Calculated properties

compound & system & functional & remark & result \\
\hline
Si(100)-(2×1):Cl with one Cl per dimer atom & etch step (*Si)2(*SiCl)SiCl + CF3(g) → (*Si)2SiCl(CF3) + *SiCl• (CF3• breaking the Si-Si dimer bond), simulation box with 1.18 nm² in-plane area & rev-vdW-DF2//r2SCAN+rVV10 & r2SCAN+rVV10 missed its lab check on barriers; a lower path may exist; semilocal DFT tends to lower or remove radicals' barriers & E(TS) − E(adsorbed reactants) 0.64 eV; transition state energy E$_{TS}$ referenced to the free reactants 0.49 eV; ΔE‡_rev 0.82 eV; effective barrier (largest energy rise from an earlier to a later state along the pathway) 0.64 eV \\
fluorinated monoclinic ZrO2(-111), with 18.0 F per nm² & ligand transfer F* + Al(C2H5)3 → C2H5* + AlF(C2H5)2, which hands C2H5 to a top Zr atom (originally bonded to 5 F and 3 O), 1.33 nm² cell & RPBE//r2SCAN+rVV10 & r2SCAN+rVV10 missed its lab check on barriers; a higher saddle may lie on the way; a lower path may exist; the starting site has a lower form; the surface is metastable, as it has a lower form & forward activation barrier starting from the adsorbed reactant 0.69 eV; apparent activation barrier relative to the separated reactants 1.00 eV; reverse activation energy from the adsorbed products 1.05 eV \\
α-cristobalite SiO$_{2}$(101) surface with 4.9 single silanol groups/nm² & reaction O-InMe(dmp)* + NH3 → O-In(NH2)(dmp)* + CH4 (co-reactant's ligand exchange; following O-H* + InMe2(dmp) → O-InMe(dmp)* + CH4; the grafted In is bonded to one O of the surface; dmp = 3-dimethylaminopropyl), simulation box cross-sectional area: 1.63 nm2 & rev-vdW-DF2//r2SCAN+rVV10 & r2SCAN+rVV10 missed its lab check on barriers; a higher saddle may lie on the way & E(TS) − E(adsorbed reactants) 1.30 eV; transition state energy E$_{TS}$ referenced to the non-interacting reactants 0.65 eV \\
β-Si$_{3}$N$_{4}$(0001) slab capped with 6.0 NH$_{2}$/nm² and 6.0 NH/nm² & etch step (*N)2(*NH)SiBr + HF(g) + H2O(g) → (*N)2(*NH)SiF + HBr(g) + H2O(g) (HF replacing Br, with H2O as the proton's relay), simulation box with 1.50 nm² in-plane area & RPBE//r2SCAN+rVV10 & r2SCAN+rVV10 missed its lab check on barriers; a higher saddle may lie on the way; a proton is already shared or passed in the adsorbed state; the saddle covers only part of the step & E(TS) − E(adsorbed reactants) 1.45 eV \\
a-Si$_{2}$N$_{2}$O (1.7 NH$_{2}$ nm⁻², 3.4 OH nm⁻², 3.4 NH nm⁻²) & etch step (*N)(*O)2Si(NH2) + HF(g) → (*N)(*O)SiF(NH2) + *OH (HF breaking the Si-O back bond, with a neighbouring group of the surface as the proton's relay), at the Si atom initially bonded to two O (1.63, 1.64 Å) and two N (1.71, 1.72 Å), 1.63 Å bond cleaved, 1.18 nm² surface cell & rev-vdW-DF2//r2SCAN+rVV10 & r2SCAN+rVV10 missed its lab check on barriers; its edge-sharing tetrahedra may be unusually reactive; one patch of a glass that a learned potential made; one site of one small amorphous model; the surface is metastable, as it has a lower form & E(TS) − E(adsorbed reactants) 1.65 eV; transition state energy E$_{TS}$ referenced to the free reactants 0.71 eV; ΔE‡_rev 0.95 eV \\
GaN(0001), with NH2 on three in four of the top Ga atoms and NH3 on the rest & etch step *Ga + *NH2 + HI(g) → *Ga-I + NH3(g) (HI turning NH2 into NH3), 1.05 nm² cell & r2SCAN+rVV10 & not checked against measurements; a higher saddle may lie on the way; the polar slab has an unscreened field; the saddle covers only a later part of the step; the saddle may be that of another motion & activation barrier from the start of the path 1.10 eV; apparent activation barrier relative to the separated reactants -0.07 eV \\
(111)-oriented germanium in which every top surface atom carries one H atom & etch step (*Ge)GeH2F → *GeH + GeHF(g) (GeHF leaving), simulation box with 1.25 nm² in-plane area & HSE06-D3(BJ)//r2SCAN+rVV10 & r2SCAN+rVV10 missed its lab check on barriers & ΔE‡ 1.71 eV; overall barrier height (greatest energy of any state above any preceding one, desorption steps included) 1.84 eV \\
otherwise hydrogen-covered, 2×1-reconstructed (001) surface of silicon & reaction I* + H* → HI(g) (recombinative desorption) at neighbouring atoms of two dimers in one row (Si-I and Ge-H), simulation box cross-sectional area: 2.36 nm2 & r2SCAN+rVV10 & this method missed its lab check on barriers; no saddle was found & activation energy E$_{a}$ 2.97 eV \\
bare GaP(110) & etch step SOCl2(g) → Cl (on 1 Ga) + SOCl (on 1 P) (SOCl2 breaking its S-Cl bond), 1.25 nm² cell & r2SCAN+rVV10 & not checked against measurements & forward activation barrier starting from the adsorbed reactant 0.07 eV; apparent activation barrier relative to the separated reactants -0.74 eV; backward reaction barrier 1.05 eV; overall activation energy, taken as the largest climb from any state to a later one 0.07 eV \\
ZnF$_{2}$(110) slab with one more ZnF$_{2}$ unit & ligand transfer F* + BCl3 → Cl* + BFCl2, which hands Cl to the added Zn atom (originally bonded to 5 F), periodic surface cell, 1.65 nm² in area & rev-vdW-DF2//r2SCAN+rVV10 & r2SCAN+rVV10 missed its lab check on barriers & forward activation barrier starting from the adsorbed reactant 0.11 eV; apparent activation barrier relative to the separated reactants -1.23 eV; reverse activation energy from the adsorbed products 0.13 eV \\
bare (001) surface of monoclinic WO$_{3}$ & etch step *OH + *OH → *O + H2O(g) (H2O forming from OH and a neighbouring OH; once the site has reacted with 2 HBr), periodic surface cell, 1.08 nm² in area & rev-vdW-DF2//r2SCAN+rVV10 & not checked against measurements; the initial surface may have a lower form & activation energy barrier 0.88 eV; reverse activation energy from the adsorbed products 1.08 eV \\
hydroxylated α-Al2O3(0001), with 15.3 bridging OH per nm² & reaction O-H* + WCl6 → O-WCl5* + HCl (first ligand exchange), 1.37 nm² cell & HSE06-D3(BJ)//r2SCAN+rVV10 & r2SCAN+rVV10 missed its lab check on barriers; a higher saddle may lie on the way; the saddle covers only a later part of the step & ΔE‡ from the start of the reaction path 0.21 eV; transition state energy E$_{TS}$ referenced to the non-interacting reactants -1.05 eV \\